Simulation summary

Task: estimate the r2SCAN+rVV10 result for an isolated slab with 6 metal-atom layers built from bulk P21/c ZrO2 in the (111) orientation (no surface passivation, Al incorporated mid-film on Zr sites, 2 per 49 Å² cell along with 1 oxygen vacancy) (remark: not checked against measurements).
Answer: solution energy (taking up corundum and giving off monoclinic ZrO2) 1.597 eV per Al and magnitude of the change on doping in the vacuum-level step 0.40 eV

Task: estimate the r2SCAN+rVV10 result for an unsupported 6-cation-layer HfO2 (001) slab cleaved from the antipolar Pbca phase (10.0 × 5.2 × 5.0 Å indexing cell, bare, 1 Hf replaced by Al and 1 H in interstitial sites per 52 Å² cell, dopants in the top cation layer) (remark: not checked against measurements).
Answer: solution energy (taking up corundum and H2O and giving off monoclinic HfO2) -1.170 eV per Al and change on doping in the vacuum-level step (face near the dopants minus far face) -0.99 eV

Q: What does one-shot HSE06 on r2SCAN+rVV10 orbitals and geometries give for a free-standing (110) film of 6 cation layers cut from rutile (P42/mnm) GeO2 (2×1 cell, bare, doped with 2 Al for Ge and 1 O vacancy per 36 Å² cell, dopants in the middle layers) (remark: not checked against measurements)?
A: The solution energy (taking up corundum and giving off rutile GeO2) is 0.696 eV per Al.

Task: estimate the r2SCAN+rVV10 result for an isolated slab of 6 cation layers cut parallel to the (100) plane of β-Ga2O3 (space group C2/m) (1 Al on Ga sites per 35 Å² surface cell, in the second cation layer, 2×1 supercell, bare, hkl referred to 12.2 × 3.0 × 5.8 Å) (remark: not checked against measurements).
Answer: solution energy (taking up corundum and giving off β-Ga2O3) 0.113 eV per Al and change on doping in the vacuum-level step (face near the dopants minus far face) 0.00 eV